{"compound": "a-HfO2 slab with 6.7 surface OH per nm²", "system": "reaction O-H* + Ru(C6H6)(chd) → O-Ru(chd)(C6H6·H)* (Ru(C6H6)(chd) = (benzene)(1,3-cyclohexadiene)ruthenium), 1.19 nm² cell", "method": "r2SCAN+rVV10", "remark": "one patch of a glass that a learned potential made", "q_B(reacting O, TS) from Bader charge analysis [e]": -1.27, "q_B(reacting H, TS) from Bader charge analysis [e]": 0.38, "q_B(reacting Ru, TS) from Bader charge analysis [e]": 0.75, "q_B(reacting C, TS) from Bader charge analysis [e]": -0.13}
{"compound": "a-SiO2 slab with 4.1 surface OH per nm²", "system": "reaction O-H* + MoO2Cl2 → O-MoO2Cl* + HCl at a full inhibitor layer of CF3COOH (bound by CF3COOH + OH* → C2O2F3* + H2O; 3.4 per nm²), less one molecule per cell,, 1.45 nm² cell", "method": "r2SCAN+rVV10", "remark": "one patch of a glass that a learned potential made; the slab has a lower form", "q_B(reacting O, TS) from Bader charge analysis [e]": -1.43, "q_B(reacting H, TS) from Bader charge analysis [e]": 0.50, "q_B(reacting Mo, TS) from Bader charge analysis [e]": 2.61, "q_B(reacting Cl, TS) from Bader charge analysis [e]": -0.53}
{"compound": "amorphous Al2O3 with 7.2 F per nm²", "system": "etch step *AlF2 + HCl(g) → *AlF2-Cl + H (on 1 O) (HCl splitting its H-Cl bond), at a site with one Al that starts bonded to F at 1.65, F at 1.72, O at 1.79 and O at 1.82 Å, 1.11 nm² cell", "method": "r2SCAN+rVV10", "remark": "one patch of a glass that a learned potential made; one site of one small amorphous model; the surface is metastable, as it has a lower form; charges from the smooth valence density", "Bader charge Q_B (reacting O, TS) [e]": -1.59, "Bader charge Q_B (reacting Al, TS) [e]": 2.51, "Bader charge Q_B (reacting Cl, TS) [e]": -0.48, "Bader charge Q_B (reacting H, TS) [e]": 0.43}
{"compound": "a-WO3 surface (4.1 OH nm⁻²) representing the native oxide of tungsten", "system": "reaction O-H* + HfCp2Me2 → O-Hf(C5H5)Me2* + CpH (HfCp2Me2 = bis(cyclopentadienyl)dimethylhafnium), 1.46 nm² cell", "method": "r2SCAN+rVV10", "remark": "an unconfirmed saddle; one patch of a glass that a learned potential made", "q_B(reacting O, TS) from Bader charge analysis [e]": -0.99, "q_B(reacting H, TS) from Bader charge analysis [e]": 0.40, "q_B(reacting Hf, TS) from Bader charge analysis [e]": 2.17}
{"compound": "a-TiO2 slab with 4.1 surface OH per nm²", "system": "reaction O-H* + Ti(NMe2)4 → O-Ti(NMe2)3* + HNMe2 (Ti(NMe2)4 = tetrakis(dimethylamido)titanium) at a full inhibitor layer of (dimethylamino)trimethylsilane (bound by SiMe3(NMe2) + H* → SiC3H9* + C2H7N; 3.4 per nm²), less one molecule per cell,, 1.46 nm² cell", "method": "r2SCAN+rVV10", "remark": "one patch of a glass that a learned potential made", "q_B(reacting O, TS) from Bader charge analysis [e]": -1.16, "q_B(reacting H, TS) from Bader charge analysis [e]": 0.59, "q_B(reacting Ti, TS) from Bader charge analysis [e]": 2.06, "q_B(reacting N, TS) from Bader charge analysis [e]": -1.21}
{"compound": "β-Si3N4(0001) slab carrying 6.0 OH and 6.0 NH surface groups per nm²", "system": "reaction O-H* + SiMe2(NMe2)2 → O-SiMe2(NMe2)* + HNMe2 (SiMe2(NMe2)2 = bis(dimethylamino)dimethylsilane), 1.50 nm² cell", "method": "r2SCAN+rVV10", "remark": "the slab has a lower form", "q_B(reacting O, TS) from Bader charge analysis [e]": -1.68, "q_B(reacting H, TS) from Bader charge analysis [e]": 0.38, "q_B(reacting Si, TS) from Bader charge analysis [e]": 3.06, "q_B(reacting N, TS) from Bader charge analysis [e]": -1.13}
{"compound": "hydroxylated monoclinic ZrO2(-111), with 4.5 bridging OH per nm²", "system": "reaction O-H* + Ru(tmm)(CO)3 → O-Ru(CO)3(tmm·H)* (Ru(tmm)(CO)3 = tricarbonyl(trimethylenemethane)ruthenium) at a full inhibitor layer of aniline (bound by aniline + OH* → C6H6N* + H2O; 2.3 per nm²), less one molecule per cell,, 1.33 nm² cell", "method": "r2SCAN+rVV10", "remark": "other bonds change too", "q_B(reacting O, TS) from Bader charge analysis [e]": -1.23, "q_B(reacting H, TS) from Bader charge analysis [e]": 0.45, "q_B(reacting Ru, TS) from Bader charge analysis [e]": 0.91, "q_B(reacting C, TS) from Bader charge analysis [e]": -0.31}